compound & system & method & remark & E$_{a}$ from the adsorbed reactant [eV] & ΔE$_{TS}$ relative to the clean surface (gas-phase reference for both) [eV] \\
\hline
reaction Mo(PhEt)2* → Mo(cyclo[C(CHCH3)CHCHCHCHCH])(PhEt)* + H* on Mo(110) precovered with 4.6 O per nm² & 1.75 nm² cell, PhEt: ethylbenzene & rev-vdW-DF2 & this method missed its lab check on clean surfaces' barriers & 0.25 & 0.21 \\